Computed values

compound, space group, theory, remark, energy of mixing from MgY2ScN and ZnY2ScN in the P4/mmm structure [meV/atom]
MgZnY4Sc2N2, I4/mmm, SevenNet-l3i5 (machine-learned potential), doubtful: the cell and its end members may not have kept one structure, 7.437